First-principles data

At the ωB97M-V/SMD//B3LYP-D4 with 12 explicit outer waters level, [Pt(NH3)3(OH)]+ in aqueous media (SP-4 geometry, singlet spin state) shows a total intrinsic atomic orbital charge on the outer waters of 0.03 e.
At the ωB97M-V/SMD//B3LYP-D4 with 12 explicit outer waters level, [Sc(C2H4NO2)(OH)(H2O)4]+ in aqueous media (pentagonal bipyramidal, singlet, ligand bound by 1 amine N and 1 carboxyl O; ligand, in any protonation state: glycinate) shows a total intrinsic atomic orbital charge on the outer waters of 0.36 e.